Calculated properties

- a free-standing (110) film of 4 cation layers cut from polar orthorhombic (Pca21) ZrO2, polar axis c, bare: r²SCAN+rVV10 (remark: not checked against measurements) surface stress along the cell's 5.08 Å edge (positive if tensile) -2.75 N/m, surface stress perpendicular to the cell's 5.08 Å edge (positive if tensile) 0.90 N/m, magnitude of the shear surface stress along the cell's 5.08 Å edge 0.01 N/m